LiSr2Be(B2O5)(BO3) in P21/c; DFT (r2SCAN); ion-clamped dielectric constant (r²SCAN): 2.69
barium azide (Ba(N3)2) in C2/m, No. 12; hybrid DFT (HSE06); calculated bandgap energy: 3.82 eV
Sc3CBi in Pm-3m, No. 221; DFT (r2SCAN); ρ(300 K) for 8 nm × 8 nm wire from r2SCAN: 51.6 μΩ cm
CaMn2AsP in P21/m, No. 11; r2SCAN+rVV10; cell volume per atom: 20.2 Å³ per atom
In2Sn17 in P1, No. 1; r2SCAN+rVV10; calculated Kane energy at the minimum direct band gap: 1.24 eV
zirconium nitride bromide (ZrNBr) in I-4m2, No. 119; r2SCAN+rVV10 (remark: without LO-TO splitting); highest Γ-point phonon frequency: 678 cm^-1
NaLi3S2 in P4/nmm, No. 129; r2SCAN+rVV10; crystal density: 1.84 g/cm^3; decomposition energy (negative if stable): 1 meV per atom; cohesion energy: 3.48 eV/atom
Fe2Be in I4/mmm, No. 139; DFT (r2SCAN); cell volume per atom: 10.4 Å³ per atom
Na3Pb2Cl7 in Cm, No. 8; r2SCAN+rVV10; cell volume per atom: 24.6 Å³ per atom
CsKBr2 in Fm-3m, No. 225; r2SCAN+rVV10; crystal density: 3.92 g/cm^3; cohesion energy: 3.14 eV/atom
RaSiO3 in Cmc21, No. 36; DFT (r2SCAN); maximum electromechanical coupling coefficient k_t²: 0.2 %; maximum longitudinal piezoelectric strain coefficient: 1.5 pC/N; highest longitudinal piezoelectric stress constant: 0.15 C/m²; largest g33 over all crystal orientations: 19.2 mV m/N; piezoelectric d coefficient for hydrostatic loading: 0.4 pC/N; largest shear component of the piezoelectric tensor dij: 2.5 pC/N
CuBe2BTe4 in I-4; DFT (r2SCAN); cell volume per atom: 22.2 Å³ per atom
YNi in Cmcm, No. 63; DFT (r2SCAN); electron-phonon resistivity at 300 K: 25.1 μΩ cm
BaAuSi in P-6m2, No. 187; phonons alone in PBEsol, at 300 K; electron mean free path λ (300 K): 4.1 nm
Tl3(BH4)Br2 in P3m1; G0W0 with the Wannier-Mott model (from r2SCAN); lowest direct exciton energy (G0W0+BSE): 4.12 eV
HfSbTe in Immm, No. 71; DFT (r2SCAN); cell volume per atom: 25.4 Å³ per atom